Calculated properties

CuPt3Y2Ge4 (P-4m2) by r²SCAN → reflectivity at 450 nm 42 %, reflectivity at 550 nm 45 %, reflectivity at 633 nm 54 %, reflectivity at 650 nm 56 %